Computed values

With r2SCAN, we obtain for FeI6LiTc in C2 a density of 4.98 g/cm³, an energy above competing phases of 42 meV/atom and a cohesive energy of 2.72 eV/atom.